Calculated properties

CsKH2F4 (I422), +0.8% biaxial strain in the (001) plane by HSE06@PBE -> calculated smallest direct gap 8.636 eV
PbGeO2 (P4/nmm, No. 129) by HSE06@PBE -> calculated smallest direct gap 2.401 eV